TiRuRhZn in F-43m, (110) surface, 10.6 Å film by r²SCAN+SOC -> N(E) within ~0.2 eV of EF 0.504 states/eV per atom
Ba2Ca2SbBiS in I4mm, (100) surface, 7.8 Å film by mBEEF -> WF 2.92 eV
Ta4Pt in I4/m, Ni substituting for Pt, 1 in 5 by PBEsol -> N(E) within ~0.4 eV of EF 0.797 states/eV per atom
ScZr3Ru4 in R-3m, Nb substituting for Sc, 1 in 4 by r²SCAN -> N(E) within ~0.4 eV of EF 0.273 states/eV per atom
trigonal Ni2AuIn2 in P3m1, Pt_Au defect (6-fold site), 1-in-6 replacement by r²SCAN+SOC -> substitution energy E_sub -0.11 eV
orthorhombic indium dibromide in Pnna, (0 0 1) surface, 15.5 Å slab by HISS -> electron affinity χ 3.53 eV
orthorhombic copper zinc silicon sulfide, Ta_Cu defect, doped with 12.5% tantalum by PBEsol (remark: doubtful: the moment doesn't fit the electron count, so bands are partly filled on this k-mesh) -> total spin moment per cell 1.767 Bohr magnetons, maximum local spin moment 0.599 Bohr magnetons
ilmenite-type zinc metasilicate in R-3, Fe_Zn defect, 1-in-8 replacement by SCAN+rVV10 (remark: doubtful: it includes the strain energy of another functional's geometry) -> substitution energy E_sub 1.10 eV
trigonal BeCdSeTe in P3m1 by TASK -> calculated Eg 2.56 eV
paramontroseite vanadium dioxide, Ru_V defect, doped with 12.5% ruthenium by HSE06 (remark: doubtful) -> total spin moment per cell 5 Bohr magnetons, maximum local spin moment 1.062 Bohr magnetons
monoclinic BaSr2Mg3O6 in C2 by HSEsol -> effective mass of electrons 0.41 m_e
trigonal silicon carbide in P3m1, Re_Si defect (site 1 of 5), 1-in-20 replacement by LDA (remark: doubtful) -> total spin moment per cell 0.000 Bohr magnetons, maximum local spin moment 0.000 Bohr magnetons
trirutile MgBi2O6, (0 0 1) surface, 9.8 Å slab by HSE06 -> ionization potential 7.95 eV
NaMg2AlS4 in I-42m, Si substituting for Al, 1 in 8 by r²SCAN+D3(BJ) -> substitution energy E_sub 3.56 eV
HfTi9Ge6 in P312, neutral Hf-on-Ti antisite (site 1 of 4), 32-atom cell, from the pure elements by optPBE-vdW (remark: doubtful: it includes the strain energy of another functional's geometry) -> E_f -0.03 eV
γ-nickel orthosilicate, P_Ni defect, 1-in-8 replacement by LDA+U -> total spin moment per cell 13 Bohr magnetons, maximum local spin moment 1.686 Bohr magnetons
tetragonal Ti2Pt2NiCuAl2 in P-4m2, Ag_Ni defect, 1-in-4 replacement by vdW-DF-cx -> N(E) within ~0.4 eV of EF 0.585 states/eV per atom
orthorhombic Ga3NAsSb in Imm2, (0 1 0) surface, 9.8 Å slab by r²SCAN+SOC (remark: doubtful: it includes the strain energy of another functional's geometry) -> surface energy γ 0.32 J/m²
orthorhombic MnNiGe in Pnma, (0 0 1) surface, 7.0 Å slab by PBEsol -> WF 4.48 eV
triclinic FrCs3H4O4 in P1 by r²SCAN -> enthalpy of formation -1.39 eV per atom
TaW3Mo4 in Pmmm, V substituting for W (site 2 of 2), 1 in 12 by PBEsol -> substitution energy E_sub -0.23 eV
tetragonal MoRh2Al in P4/mmm by HISS -> N(E) within ~0.4 eV of EF 0.228 states/eV per atom
triclinic Ta9As2Te16 in P1, small pair separation by r²SCAN+rVV10+SOC -> N(E) within ~0.4 eV of EF 0.392 states/eV per atom
monoclinic BaPdIn in C2/m, (0 1 0) surface, 7.1 Å slab by PBEsol -> surface energy γ 0.82 J/m²
triclinic Sr2B2S5 in P1, neutral B_S defect (site 3 of 5), 36 atoms per supercell, pure elements as reference by r²SCAN+D3(BJ) -> E_f 5.75 eV
Mn3N, (11-20) film, ~8 Å thick, outermost Mn replaced by Fe by PBEsol+DMFT -> largest persistent d-electron local moment in the paramagnet 2.269 Bohr magnetons, largest instantaneous d-electron local moment 2.605 Bohr magnetons
TaVRh6 in P4/mmm, Hf substituting for Ta, 1 in 4 by r²SCAN+D3(BJ)-ATM -> N(E) within ~0.4 eV of EF 0.610 states/eV per atom
trigonal SrMgPt2Si2 in P-3m1, (10-10) surface, 11.0 Å slab by r²SCAN+D3(BJ)-ATM+SOC (remark: doubtful: it includes the strain energy of another functional's geometry) -> surface energy γ 1.69 J/m²
Pb3Sn2S3Se2 in I4mm, (100) surface, 8.4 Å film by PBEsol -> ionization potential 4.45 eV
cubic Ba2IrO6 in Fm-3m, (1 1 0) surface, 8.6 Å slab by v2-sregTM -> N(E) within ~0.2 eV of EF 0.786 states/eV per atom
tetragonal V5Se4 in I4/m, Si_V defect (12-fold site), 1-in-15 replacement by HISS -> N(E) within ~0.4 eV of EF 0.254 states/eV per atom
monoclinic AgGaOS in P21/c, (0 0 1) surface, 14.6 Å slab by HLE17 -> ionization potential 7.65 eV